Calculated properties

r²SCAN run on Pd2TlSe3 (P-3m1) finished: lattice parameter along the a axis = 7.414 Å
DD-RSH-CAM run on spinel ZnGa2O4 finished: computed widest band gap in the vicinity of the Fermi level = 6.058 eV, computed ε(lowest unoccupied) − ε(highest occupied) = 6.058 eV
MACE-MPA-0 (machine-learned potential) run on Ta2CoIrGe2 (Cmm2) finished: bulk modulus B = 153 GPa
mBEEF run on NiZnAs (F-43m) finished: DOS near EF (about ±0.4 eV) = 0.405 states/eV per atom